[DFT (PBEsol)] (110) YZr2Zn surface [P4mm, No. 99], 9.3 Å film: electron work function = 3.55 eV
[r2SCAN+SOC] (110) Ti2Se surface [C2/m, No. 12], 9.8 Å film: electron work function = 3.47 eV
[HSEsol] (100) Fe13Si2 surface [C2/m, No. 12], 11.3 Å film (remark: doubtful): electron work function = 4.40 eV
[HISS] (11-20) Sc4C2F surface [R-3m, No. 166], 6.6 Å film: electron work function = 3.15 eV
[HSE06 hybrid DFT] Pd2NiAu [P4/mmm], (110) surface, 7.9 Å film (remark: doubtful: the cells may be in different spin or electronic states, so their differences needn't come from the stated change): electron work function = 4.83 eV
[WC] TeAsCl, neutral As antisite on the Te site in a sheet, 36-atom cell (remark: doubtful): electron work function = 6.60 eV
[r2SCAN+SOC] Ti2MoSb [P4/mmm], (110) surface, 4.8 Å film: electron work function = 4.38 eV
[r2SCAN meta-GGA] (10-11) Y3Pd3Ag2 surface [P63/mcm, No. 193], 6.6 Å film: electron work function = 3.27 eV
[DFT-LDA] (10-10) Cs2BiF6 surface [P-3m1, No. 164], 11.2 Å film: electron work function = 5.40 eV
[HSE06 hybrid DFT] BaAu4As2, (100) slab, about 12 Å thick (on the ordered crystal's own axes), with Hg for the outermost Au: electron work function = 4.39 eV
[optB88-vdW] NbMoSe4, neutral Nb vacancy in a sheet, 36-atom cell (remark: doubtful): electron work function = 5.27 eV
[r2SCAN meta-GGA] (100) Ag3CuIn surface [Pnma, No. 62], 7.0 Å film: electron work function = 4.10 eV